DFT results

formula; space group; case; expt.; theory; remark; result
(110)-oriented tetragonal ZrTiN₂ surface; P4/mmm; 4.4 Å thick layer; -; PBEsol; -; density of states within about 0.2 eV of the Fermi level 0.547 states/eV per atom
rhombohedral ScIn₂AlO₆; R3; neutral Li interstitial, simulation box of 40 atoms; -; LDA; -; "calculated widest gap near the Fermi level 2.662 eV; calculated gap between filled and empty levels 0.000 eV"
rhombohedral Sn₂GeSi; R3m; -; -; r2SCAN; doubtful: it includes the strain energy of another functional's geometry; formation energy 0.09 eV per atom
tetragonal LaPd₂Sb₂; P4/nmm; Sr atom occupying a La lattice site, sublattice concentration 1/6; -; LDA; -; substitution energy 0.51 eV
4H-ZnS; P63mc; In substituting for Zn (site 1 of 2), 25% In; undoped ZnS (4H, P63mc): band gap = 3.85 eV; r2SCAN; -; "calculated widest gap near the Fermi level 0.815 eV; calculated gap between filled and empty levels 0.000 eV"
orthorhombic CsPbBrCl₂; Pmn2₁; -; -; PBEsol; -; mean distance from Cl to its nearest neighbour 2.817 Å
rhombohedral magnesium zirconate (MgZrO₃); R3̄; -; -; MACE-MPA-0 (machine-learned potential); -; formation energy -3.21 eV per atom
(001)-oriented C54 titanium disilicide surface; -; 8.5 Å thick layer; -; LDA; doubtful: it includes the strain energy of another functional's geometry; surface energy 2.29 J/m²
tetragonal Ge₃Si; P4̄m2; neutral Ge on the Si site, simulation box of 32 atoms; -; HSEsol; -; "calculated widest gap near the Fermi level 0.709 eV; calculated gap between filled and empty levels 0.709 eV"
ScGaAlN3; Imm2; (010) surface, 8.8 Å film; -; r2SCAN; doubtful: it includes the strain energy of another functional's geometry; surface energy 1.15 J/m²
BiSbIBr₅; -; atomically thin sheet; -; PBEsol; doubtful: the cell and its end members may not have kept one structure; energy of mixing from BiSbI6 and BiSbBr6 as such sheets 1.314 meV/atom
orthorhombic TiNbSi₄; F222; -; -; r2SCAN; -; density of states within about 0.4 eV of the Fermi level 0.264 states/eV per atom
ZrTiSeSO4; -; sheet; -; PBEsol; -; "mean distance to the nearest neighbour 1.968 Å; height between the outermost atoms 5.518 Å; lattice constant a 3.238 Å; lattice constant b 3.964 Å; mean distance from S to its nearest neighbour 1.773 Å; mean distance from O to its nearest neighbour 1.965 Å"
(0001)-oriented rhombohedral antimony surface; -; 3.7 Å thick layer; -; LDA; -; electron affinity 4.28 eV
(010)-oriented orthorhombic Hf₃Zr₂C₅ surface; Immm; 6.9 Å thick layer; -; PBEsol; -; "mean distance to the nearest neighbour 2.266 Å; distance between the film's outermost nuclei 4.612 Å; shortest distance between two atoms 2.216 Å"
cubic Cd₄S₃O; P4̄3m; -; -; PBE+D3(BJ); -; electron effective mass 0.08 electron masses
cubic Ti₄Cu₂O; F4̄3m; -; -; PBEsol; -; lattice constant a 11.32 Å
Cu; Fm-3m; neutral N interstitial, 27-atom cell, from the pure elements; -; PBEsol; -; formation energy 1.89 eV
(112̄0)-oriented trigonal Al₂NP surface; P3m1; 3.5 Å thick layer; -; LDA; doubtful: it includes the strain energy of another functional's geometry; surface energy 0.68 J/m²
hexagonal MgGa₃; P6₃/mmc; -; -; r2SCAN; -; "lattice constant a 5.900 Å; lattice constant c 4.746 Å"
Ge4Bi3SbTe10; Pm; -; -; MACE-MPA-0 (machine-learned potential); -; volume 33.4 Å³ per atom
LaPd2Ge2; I4/mmm; (100) surface, 6.5 Å film; -; PET-OMat-S (machine-learned potential); -; surface energy 1.02 J/m²
α-cristobalite germanium dioxide; -; -; GeO2 (quartz type, P3121): formation enthalpy = -131.7 kcal/mol; PBE; -; formation energy -1.60 eV per atom
monoclinic Ti₃Zr₃N₄; Cm; -; -; PBEsol; -; "density 6.164 g/cm³; mean distance to the nearest neighbour 2.102 Å; lattice constant a 15.53 Å; lattice constant b 3.089 Å; lattice constant c 5.386 Å; β of the conventional cell 99.27 °"